Crystal & Symmetry & Theory & Remark & Arithmetic mean of the Voigt and Reuss shear moduli [GPa] & E_VRH [GPa] & Elastic modulus C11 [GPa] & Elastic modulus C12 [GPa] & Elastic modulus C13 [GPa] & Elastic modulus C33 [GPa] \\
\hline
PbFeO2 & P4/mmm & MACE-MPA-0 (machine-learned potential) & doubtful: it relaxed to a cell whose proportions differ from the given one's by over 8% & 53.72 & 140.2 & 202.9 & 118.7 & 70.05 & 169.6 \\
ZnCa4O5 & I4/m & MACE-MPA-0 (machine-learned potential) & - & 62.85 & 158.1 & 188.8 & 80.74 & 63.42 & 188.8 \\